DFT results

At the HISS+SOC level, S<sub>O</sub> in antiperovskite OSnSr<sub>3</sub> (substituted fraction x = 1/7) shows a computed largest energy gap near the Fermi level of 0.203 eV and a computed energy of the lowest unoccupied state relative to the highest occupied state of 0.203 eV.

At the r2SCAN+rVV10 level, neutral V<sub>F</sub> in CuF<sub>4</sub>Sr (I4/mcm) (24 atoms per supercell) shows a computed largest energy gap near the Fermi level of 1.850 eV and a computed energy of the lowest unoccupied state relative to the highest occupied state of 0.000 eV.

At the HSE06 hybrid DFT level, neutral V<sub>Si</sub> (site 3 of 9) in silicon (P2<sub>1</sub>/m) (36 atoms per supercell) (remark: doubtful: the cell, or its vacuum, may be too small for this result) shows a computed largest energy gap near the Fermi level of 1.178 eV and a computed energy of the lowest unoccupied state relative to the highest occupied state of 1.178 eV. In experiments on Si (Fd-3m), the band gap is 1.12 eV (298 K, undoped).

According to HSE06 hybrid DFT, BaSe<sub>4</sub>SrTi (P2<sub>1</sub>/m) has a computed largest energy gap near the Fermi level of 2.645 eV and a computed energy of the lowest unoccupied state relative to the highest occupied state of 2.645 eV.

At the HISS level, rocksaline MgMoN<sub>2</sub> shows a computed largest energy gap near the Fermi level of 1.331 eV and a computed energy of the lowest unoccupied state relative to the highest occupied state of 1.331 eV.

At the HSE06 hybrid DFT level, a neutral Se vacancy in a sheet of HgSe (32-atom cell) shows a computed largest energy gap near the Fermi level of 1.652 eV and a computed energy of the lowest unoccupied state relative to the highest occupied state of 1.652 eV.

At the HSE06 hybrid DFT level, Li substituting for Cu in Cu2HgSnTe4 (I-42m) (25% Li) shows a computed largest energy gap near the Fermi level of 0.610 eV and a computed energy of the lowest unoccupied state relative to the highest occupied state of 0.610 eV.

According to HSE06 hybrid DFT, Na<sub>Sn</sub> in O<sub>8</sub>SiSn<sub>6</sub> (I-4m2) (substituted fraction x = 1/12) (remark: doubtful) has a computed largest energy gap near the Fermi level of 1.481 eV, a net μ<sub>spin</sub> per cell of 0.250 μB and a largest atomic spin magnetic moment of 0.023 μB.

According to GGA-PBEsol, Ba<sub>4</sub>BiOP (I4mm) has a computed largest energy gap near the Fermi level of 0.467 eV and a computed energy of the lowest unoccupied state relative to the highest occupied state of 0.467 eV.

According to HSE06 hybrid DFT, neutral Cu<sub>i</sub> in CdMg<sub>2</sub>O<sub>8</sub>Zn<sub>5</sub> (R3m) (48 atoms per supercell) has a computed largest energy gap near the Fermi level of 0.922 eV and a computed energy of the lowest unoccupied state relative to the highest occupied state of 0.000 eV.

At the HSE06 hybrid DFT level, a neutral Ba vacancy (6-fold site) in Ba2Ta2O7 (Cmcm) (44-atom cell) shows a computed largest energy gap near the Fermi level of 3.323 eV, a computed energy of the lowest unoccupied state relative to the highest occupied state of 0.000 eV, a net μ<sub>spin</sub> per cell of 2 μB and a largest atomic spin magnetic moment of 0.381 μB.

At the DD-RSH-CAM level, a neutral Br vacancy (site 1 of 2) in Na2YTlBr6 (R3) (40-atom cell) shows a computed largest energy gap near the Fermi level of 3.402 eV, a computed energy of the lowest unoccupied state relative to the highest occupied state of 2.219 eV, a net μ<sub>spin</sub> per cell of 1 μB and a largest atomic spin magnetic moment of 0.131 μB.

According to HSE06 hybrid DFT, neutral Cu<sub>Te</sub> in Cu<sub>2</sub>Rb<sub>2</sub>STe (Amm2) (36 atoms per supercell) (remark: doubtful) has a computed largest energy gap near the Fermi level of 1.158 eV.

According to HSE06 hybrid DFT, neutral v<sub>P</sub> in CrF<sub>2</sub>O<sub>8</sub>P<sub>2</sub>V (P-1) (28 atoms per supercell) has a computed largest energy gap near the Fermi level of 2.163 eV, a computed energy of the lowest unoccupied state relative to the highest occupied state of 2.163 eV, a net μ<sub>spin</sub> per cell of 1 μB and a largest atomic spin magnetic moment of 1.110 μB.

According to mTASK, Cr<sub>2</sub>GaKO<sub>8</sub> (C2/m) has a computed largest energy gap near the Fermi level of 3.000 eV and a computed energy of the lowest unoccupied state relative to the highest occupied state of 3.000 eV.

At the HISS level, N<sub>6</sub>Zn (P1) shows a computed largest energy gap near the Fermi level of 5.884 eV and a computed energy of the lowest unoccupied state relative to the highest occupied state of 5.884 eV.

According to r2SCAN meta-GGA, Se<sub>I</sub> (site 1 of 2) in I<sub>6</sub>Na<sub>2</sub>SnSr (R3) (substituted fraction x = 1/18) has a computed largest energy gap near the Fermi level of 2.636 eV and a computed energy of the lowest unoccupied state relative to the highest occupied state of 0.406 eV.

According to HSE06 hybrid DFT, Al<sub>4</sub>AsGa<sub>2</sub>Sb<sub>5</sub> (P3m1) has a computed largest energy gap near the Fermi level of 0.923 eV and a computed energy of the lowest unoccupied state relative to the highest occupied state of 0.923 eV.

According to r2SCAN meta-GGA, Cu substituting for Mg in Rb2MgZn2Se4 (C2/m) (1 in 4) (remark: doubtful) has a computed largest energy gap near the Fermi level of 1.335 eV.

At the GAM level, Se substituting for Te in K2TeS3 (P21/c) (1 in 4) shows a computed largest energy gap near the Fermi level of 2.354 eV and a computed energy of the lowest unoccupied state relative to the highest occupied state of 2.354 eV.

At the r2SCAN meta-GGA level, neutral V<sub>Br</sub> in BrClCs<sub>2</sub>F<sub>2</sub> (I4mm) (30 atoms per supercell) shows a computed largest energy gap near the Fermi level of 1.802 eV and a computed energy of the lowest unoccupied state relative to the highest occupied state of 1.507 eV.

According to optPBE-vdW, Hf<sub>Sb</sub> in AuS<sub>2</sub>Sb (P-1) (substituted fraction x = 1/8) has a computed largest energy gap near the Fermi level of 0.345 eV and a computed energy of the lowest unoccupied state relative to the highest occupied state of 0.000 eV.

At the HSE06 hybrid DFT level, neutral Ga<sub>Al</sub> (site 2 of 2) in Al<sub>2</sub>B<sub>3</sub>GaN<sub>6</sub> (Pm) (24 atoms per supercell) shows a computed largest energy gap near the Fermi level of 4.359 eV and a computed energy of the lowest unoccupied state relative to the highest occupied state of 4.359 eV.

According to mBJ, zinc telluride has a computed largest energy gap near the Fermi level of 2.392 eV and a computed energy of the lowest unoccupied state relative to the highest occupied state of 2.392 eV. Measurements on it find a band gap of 2.26 eV (bulk).